DFT results

According to r²SCAN-D4//ωB97X-D3(BJ), gaseous Cr(CO)4⁻ (doublet, anion of: tetracarbonylchromium) has an electronic energy of the quartet relative to the doublet of 0.37 eV.
At the ωB97X-D3(BJ) level, gaseous BMe2I⁺ (doublet, cation of: iododimethylborane) shows a zero-point energy of 2.084 eV.
According to r²SCAN+rVV10//rev-vdW-DF2, CHCHCHCC* → CHCHCH* + C2* on Al-terminated RuAl(100) (remark: not checked against measurements) has a reaction energy (each species adsorbed separately) of 0.18 eV.
According to RPBE//rev-vdW-DF2, the reaction between surface-bound IrCl3 and SiH3 yielding IrCl2 and SiH3Cl adsorbates on the Si-terminated (011) face of IrSi (axes chosen so that b < a < c) (remark: this method puts whole depositions too far uphill; a bond is so stretched that an adsorbate may be little more than its pieces) has a reaction energy (each species adsorbed separately) of 0.50 eV.
At the HSE06 on r²SCAN+rVV10 geometries level, polar orthorhombic (Pca21) ZrO2 with La on 6.25% of the cation sites and compensating vacancies on 1.56% of the O sites ((001) film, -1% biaxial strain, one Zr30La2O63 SQS) (remark: not checked against measurements) shows a theoretical band gap (counting any defect levels) of 4.9 eV.
According to ωB97X-D3(BJ), gaseous Si(NC4H8)⁺ (singlet, cation of: (pyrrolidino)silicon) has a Hirshfeld charge on the Si atom of 0.70 e and a Hirshfeld charge on the pyrrolidino ligand of 0.30 e.
According to r2SCAN meta-GGA, a Ga atom (neighbours O at 1.88, 1.91 and 1.97 Å; nearest metal Ga at 2.81 Å; 1.73 Å from the defect) with the most spin in its sphere at an O vacancy (charge +1; the missing O was bonded to 3 Ga; nearest metals Ga at 1.7 Å, Ga at 2.3 Å, Ga at 3.1 Å, Ga at 3.3 Å and Ga at 3.6 Å) in amorphous form of Ga2O3 (remark: not checked against measurements; a learned potential made the glass; this method's Ga and In couplings were 30 to 70% too small in two measured radicals; the isotropic part lacks core polarization; this form is never the stable one in HSE06) has an isotropic ⁶⁹Ga hyperfine coupling of 4111 MHz, a principal ⁶⁹Ga hyperfine value (smallest in size) of 4027 MHz, a principal ⁶⁹Ga hyperfine value (middle in size) of 4028 MHz and a principal ⁶⁹Ga hyperfine value (largest in size) of 4279 MHz.
According to LAK, interstitial O in a stack of monoclinic HfO2(010) between TiN(001) electrodes with 7.5 more O per nm² (in the electrode's outer plane at interface 2, 9.4×10¹³ per cm²) (remark: one site in one model; the defect moves or rebonds away from this site; includes a wider rearrangement of the stack; not checked against measurements) has a formation energy at the electrode's Fermi level (against O2 molecules) of -2.25 eV.
According to PBEsol + transition-state theory with r²SCAN vibrations, interstitial Ni (Ni_i) in Ni2Al3 intermetallic [P-3m1, #164] (remark: the same calculation in r2SCAN missed its lab check on diffusion in compounds; a lower path may exist) has a log10 of the defect's own diffusion coefficient in cm²/s at 300 °C (along c) of -41.8.
At the r²SCAN-D4//ωB97X-D3(BJ) level, the gas-phase dissociative electron attachment e⁻ + SiH3(CH2Ph) → SiH3 + CH2Ph⁻ (remark: not checked against measurements) shows a thermochemical threshold energy at 0 K of 2.06 eV.
According to scalar-relativistic ωB97M-V, an isolated pair of neutral Pd and Cs atoms (lowest electronic state found, relative to the separate atoms) (remark: not checked against measurements) has an interaction energy (0.35 Å apart) of 9259.1 eV, an interaction energy (0.4 Å apart) of 6432.8 eV, an interaction energy (0.45 Å apart) of 4658.4 eV, an interaction energy (0.5 Å apart) of 3453.2 eV, an interaction energy (0.6 Å apart) of 1952.8 eV and an interaction energy (0.7 Å apart) of 1135.0 eV.
At the B3LYP-D4/C-PCM level, the fifth transition state in the aqueous cleavage of the Si-N bond of Si(NH2)3-NHSiH3 (a cluster model of silicon nitride) by acid hydrolysis with H3O⁺ (3 further explicit waters, etchant at 1 mol/L, associative path; at this point: H transfer) shows a Si-N distance (bond to the leaving group) of 1.900 Å and a magnitude of the imaginary frequency of 606 cm-1.